When the reaction Pt(CH3)2(CO)2(g) + 2 (CH3)2NNH2(g) → Pt(s) + 2 CH3NCH2(g) + 2 HCN(g) + 2 CO(g) + 5 H2(g) is calculated with r²SCAN+rVV10//rev-vdW-DF2 (remark: this method missed its lab check, putting depositions too far uphill), the ΔEel for the reaction is 5.79 eV, the ΔG_rxn (200 °C, each gas at 1 bar) is -0.67 eV, the ΔG_rxn (300 °C, each gas at 1 bar) is -1.74 eV and the ΔG_rxn (400 °C, each gas at 1 bar) is -2.81 eV.

We ran rev-vdW-DF2 on the reaction Zn(C2H5)2(g) + 1/3 [CuI]3(g) → Cu(s) + Zn(C2H5)I(g) + 1/2 C2H4(g) + 1/2 C2H6(g) (remark: this method missed its lab check, putting depositions too far uphill) and found that its ΔEel for the reaction is -1.02 eV, its ΔG_rxn (200 °C, each gas at 1 bar) is -1.42 eV, its ΔG_rxn (300 °C, each gas at 1 bar) is -1.50 eV and its ΔG_rxn (400 °C, each gas at 1 bar) is -1.57 eV.

We ran r²SCAN+rVV10//rev-vdW-DF2 on ZrBr4(g) + 8 SiH3Cl(g) → ZrSi2(s) + 2 SiBr2(g) + 4 SiCl2(g) + 12 H2(g) (remark: this method missed its lab check, putting depositions too far uphill) and found that its ΔEel for the reaction is 10.27 eV, its ΔG_rxn (200 °C, each gas at 1 bar) is 4.43 eV, its ΔG_rxn (300 °C, each gas at 1 bar) is 3.35 eV and its ΔG_rxn (400 °C, each gas at 1 bar) is 2.26 eV.

We ran optB88-vdW//rev-vdW-DF2 on the reaction MoI4(g) + 4 SiH4(g) → MoSi2(s) + 2 SiI2(g) + 8 H2(g) (remark: this method missed its lab check, putting depositions too far uphill) and found that its ΔEel for the reaction is -0.35 eV, its ΔG_rxn (200 °C, each gas at 1 bar) is -3.32 eV, its ΔG_rxn (300 °C, each gas at 1 bar) is -3.87 eV and its ΔG_rxn (400 °C, each gas at 1 bar) is -4.44 eV.

When the reaction Rh(hfac)(CO)2(g) + 9/4 N2H4(g) → Rh(s) + CO2(g) + 4 HCN(g) + 2 CO(g) + 1/4 N2(g) + 6 HF(g) (hfac: hexafluoroacetylacetonate) is calculated with r²SCAN+rVV10//rev-vdW-DF2 (remark: this method missed its lab check, putting depositions too far uphill), the ΔEel for the reaction is 3.28 eV, the ΔG_rxn (200 °C, each gas at 1 bar) is -4.82 eV, the ΔG_rxn (300 °C, each gas at 1 bar) is -6.33 eV and the ΔG_rxn (400 °C, each gas at 1 bar) is -7.84 eV.

When the reaction TaH3Cp2(g) + 2 SiH3N(CH3)2(g) → TaSi2(s) + 2 CpH(g) + 2 CH3NCH2(g) + 9/2 H2(g) is calculated with r²SCAN+rVV10//rev-vdW-DF2 (remark: this method missed its lab check, putting depositions too far uphill), the ΔEel for the reaction is 2.85 eV, the ΔG_rxn (200 °C, each gas at 1 bar) is -0.98 eV, the ΔG_rxn (300 °C, each gas at 1 bar) is -1.69 eV and the ΔG_rxn (400 °C, each gas at 1 bar) is -2.41 eV.

When the reaction 2 HfSi(s) + SiH2Cl2(g) → 3/2 HfSi2(s) + 1/2 HfCl4(g) + H2(g) is calculated with r²SCAN+rVV10//rev-vdW-DF2 (remark: this method missed its lab check, putting depositions too far uphill), the ΔEel for the reaction is -0.57 eV, the ΔG_rxn (200 °C, each gas at 1 bar) is -0.84 eV, the ΔG_rxn (300 °C, each gas at 1 bar) is -0.89 eV and the ΔG_rxn (400 °C, each gas at 1 bar) is -0.94 eV.

When the reaction W(C6H6)2(g) + 3 H2(g) → W(s) + C6H6(g) + 3 C2H4(g) is calculated with rev-vdW-DF2 (remark: this method missed its lab check, putting depositions too far uphill), the ΔEel for the reaction is -1.79 eV, the ΔG_rxn (200 °C, each gas at 1 bar) is -2.00 eV, the ΔG_rxn (300 °C, each gas at 1 bar) is -2.13 eV and the ΔG_rxn (400 °C, each gas at 1 bar) is -2.25 eV.

When the gas-to-solid reaction Ti(N(CH3)2)4(g) + 2 SiH3N(CH3)2(g) → TiSi2(s) + 4 HN(CH3)2(g) + 2 CH3NCH2(g) + 2 H2(g) is calculated with RPBE//rev-vdW-DF2 (remark: this method missed its lab check, putting depositions too far uphill), the ΔEel for the reaction is 1.85 eV, the ΔG_rxn (200 °C, each gas at 1 bar) is -1.37 eV, the ΔG_rxn (300 °C, each gas at 1 bar) is -2.02 eV and the ΔG_rxn (400 °C, each gas at 1 bar) is -2.66 eV.

When the reaction 2 Co(acac)2(g) + 7 Si2Cl6(g) → Co2Si(s) + 13 SiCl2(g) + 6 C2H2(g) + 8 CO(g) + 16 HCl(g) (acac: acetylacetonate) is calculated with r²SCAN+rVV10//rev-vdW-DF2 (remark: this method missed its lab check, putting depositions too far uphill), the ΔEel for the reaction is 63.59 eV, the ΔG_rxn (200 °C, each gas at 1 bar) is 34.42 eV, the ΔG_rxn (300 °C, each gas at 1 bar) is 29.11 eV and the ΔG_rxn (400 °C, each gas at 1 bar) is 23.82 eV.

When the reaction Co(iPr-amd)2(g) + 12 H2O2(g) → Co(s) + 12 CO2(g) + 4 HCN(g) + 27 H2(g) (iPr-amd: N,N'-diisopropylacetamidinate) is calculated with rev-vdW-DF2 (remark: this method missed its lab check, putting depositions too far uphill), the ΔEel for the reaction is -19.91 eV, the ΔG_rxn (200 °C, each gas at 1 bar) is -43.53 eV, the ΔG_rxn (300 °C, each gas at 1 bar) is -47.27 eV and the ΔG_rxn (400 °C, each gas at 1 bar) is -51.06 eV.

We ran rev-vdW-DF2 on the reaction 19/13 ZrAl3(s) + ZrCpCl3(g) → 11/13 Al4C3(s) + 32/13 ZrC(s) + 1/2 [AlCl3]2(g) + 5/2 H2(g) (remark: this method missed its lab check, putting depositions too far uphill) and found that its ΔEel for the reaction is -1.94 eV, its ΔG_rxn (200 °C, each gas at 1 bar) is -3.41 eV, its ΔG_rxn (300 °C, each gas at 1 bar) is -3.58 eV and its ΔG_rxn (400 °C, each gas at 1 bar) is -3.75 eV.

When RuF5 + 5/6 Al(CH3)3 → Ru + 5/6 AlF3 + 5/2 CH3F (solid Ru, all other species gaseous) is calculated with rev-vdW-DF2 (remark: this method missed its lab check, putting depositions too far uphill), the ΔEel for the reaction is -6.40 eV, the ΔG_rxn (200 °C, each gas at 1 bar) is -6.96 eV, the ΔG_rxn (300 °C, each gas at 1 bar) is -7.09 eV and the ΔG_rxn (400 °C, each gas at 1 bar) is -7.22 eV.

We ran rev-vdW-DF2 on the reaction Ir(CH2CHCH2)3(g) + 3/2 CH3OH(g) → Ir(s) + 3 CH3CHCH2(g) + 3/2 HCHO(g) (remark: this method missed its lab check, putting depositions too far uphill) and found that its ΔEel for the reaction is -0.52 eV, its ΔG_rxn (200 °C, each gas at 1 bar) is -2.49 eV, its ΔG_rxn (300 °C, each gas at 1 bar) is -2.86 eV and its ΔG_rxn (400 °C, each gas at 1 bar) is -3.23 eV.

When the reaction CoCp(CO)2(g) + Si2H6(g) → CoSi2(s) + CpH(g) + 2 CO(g) + 5/2 H2(g) is calculated with rev-vdW-DF2 (remark: this method missed its lab check, putting depositions too far uphill), the ΔEel for the reaction is -0.15 eV, the ΔG_rxn (200 °C, each gas at 1 bar) is -2.28 eV, the ΔG_rxn (300 °C, each gas at 1 bar) is -2.68 eV and the ΔG_rxn (400 °C, each gas at 1 bar) is -3.09 eV.

When the reaction 3 HfCpCl3(g) + 5 NH3(g) → Hf3N4(s) + 3 CpH(g) + 3/2 H2(g) + 1/2 N2(g) + 9 HCl(g) is calculated with r²SCAN+rVV10//rev-vdW-DF2 (remark: this method missed its lab check, putting depositions too far uphill), the ΔEel for the reaction is 9.70 eV, the ΔG_rxn (200 °C, each gas at 1 bar) is 5.07 eV, the ΔG_rxn (300 °C, each gas at 1 bar) is 4.40 eV and the ΔG_rxn (400 °C, each gas at 1 bar) is 3.73 eV.

We ran r²SCAN+rVV10//rev-vdW-DF2 on the reaction 59/6 NiAl(s) + Ni(dmap)2(g) → 13/6 Ni5Al3(s) + 2/3 Al2O3(s) + 2 AlN(s) + 4 C(s) + 6 CH4(g) (dmap: 1-dimethylamino-2-propoxide) (remark: this method missed its lab check, putting depositions too far uphill) and found that its ΔEel for the reaction is -13.57 eV, its ΔG_rxn (200 °C, each gas at 1 bar) is -17.03 eV, its ΔG_rxn (300 °C, each gas at 1 bar) is -17.64 eV and its ΔG_rxn (400 °C, each gas at 1 bar) is -18.23 eV.

When the reaction Sc(Me-amd)Cp2(g) + 3 AlH3(N(CH3)3)(g) → Al3Sc(s) + 30/11 CpH(g) + 24/11 N(CH3)3(g) + 31/11 HCN(g) + 89/11 H2(g) (Me-amd: N,N'-dimethylacetamidinate) is calculated with rev-vdW-DF2 (remark: this method missed its lab check, putting depositions too far uphill), the ΔEel for the reaction is 8.96 eV, the ΔG_rxn (200 °C, each gas at 1 bar) is 0.25 eV, the ΔG_rxn (300 °C, each gas at 1 bar) is -1.30 eV and the ΔG_rxn (400 °C, each gas at 1 bar) is -2.85 eV.

We ran r²SCAN+rVV10//rev-vdW-DF2 on the reaction 2 Ru(Me-amd)2(CO)2(g) + 3/2 Si2H6(g) → Ru2Si3(s) + 4 CH3NCCH2(g) + 4 HCN(g) + 4 CO(g) + 21/2 H2(g) (Me-amd: N,N'-dimethylacetamidinate) (remark: this method missed its lab check, putting depositions too far uphill) and found that its ΔEel for the reaction is 15.69 eV, its ΔG_rxn (200 °C, each gas at 1 bar) is 0.88 eV, its ΔG_rxn (300 °C, each gas at 1 bar) is -1.71 eV and its ΔG_rxn (400 °C, each gas at 1 bar) is -4.32 eV.

We ran optB88-vdW//rev-vdW-DF2 on the reaction Ni(tmeda)Cl2(g) + 4/21 O3(g) → Ni(s) + 6/7 tmeda(g) + 2/7 HCN(g) + 4/7 CO(g) + 2 HCl(g) (tmeda: tetramethylethylenediamine) (remark: this method missed its lab check, putting depositions too far uphill) and found that its ΔEel for the reaction is 0.78 eV, its ΔG_rxn (200 °C, each gas at 1 bar) is -1.49 eV, its ΔG_rxn (300 °C, each gas at 1 bar) is -1.89 eV and its ΔG_rxn (400 °C, each gas at 1 bar) is -2.29 eV.

We ran r²SCAN+rVV10//rev-vdW-DF2 on the net reaction Mo(C6H6)2(gas) + 10 O3(gas) → Mo(solid) + 12 CO2(gas) + 6 H2O(gas) (remark: this method missed its lab check, putting depositions too far uphill) and found that its ΔEel for the reaction is -80.67 eV, its ΔG_rxn (200 °C, each gas at 1 bar) is -84.94 eV, its ΔG_rxn (300 °C, each gas at 1 bar) is -85.94 eV and its ΔG_rxn (400 °C, each gas at 1 bar) is -86.93 eV.

When the reaction Cu(hfac)(vtms)(g) + 2 Al(CH3)3(g) → CuAl(s) + Al(hfac)(CH3)2(g) + vtms(g) + 1/2 CH3CCH(g) + 5/2 CH4(g) (hfac: hexafluoroacetylacetonate, vtms: vinyltrimethylsilane, SiC5H12) is calculated with rev-vdW-DF2 (remark: this method missed its lab check, putting depositions too far uphill), the ΔEel for the reaction is -2.66 eV, the ΔG_rxn (200 °C, each gas at 1 bar) is -3.57 eV, the ΔG_rxn (300 °C, each gas at 1 bar) is -3.75 eV and the ΔG_rxn (400 °C, each gas at 1 bar) is -3.93 eV.

When the reaction NiCp(NO)(g) + SiCl4(g) + 5 H2(g) → NiSi(s) + CpH(g) + 4 HCl(g) + NH3(g) + H2O(g) is calculated with optB88-vdW//rev-vdW-DF2 (remark: this method missed its lab check, putting depositions too far uphill), the ΔEel for the reaction is -0.93 eV, the ΔG_rxn (200 °C, each gas at 1 bar) is -0.84 eV, the ΔG_rxn (300 °C, each gas at 1 bar) is -0.93 eV and the ΔG_rxn (400 °C, each gas at 1 bar) is -1.00 eV.

When the reaction Ni(Me-amd)2(g) + Si2H6(g) → NiSi2(s) + 2 CH3NC(CH3)NCH2(g) + 4 H2(g) (Me-amd: N,N'-dimethylacetamidinate) is calculated with rev-vdW-DF2 (remark: this method missed its lab check, putting depositions too far uphill), the ΔEel for the reaction is 0.29 eV, the ΔG_rxn (200 °C, each gas at 1 bar) is -2.42 eV, the ΔG_rxn (300 °C, each gas at 1 bar) is -2.89 eV and the ΔG_rxn (400 °C, each gas at 1 bar) is -3.38 eV.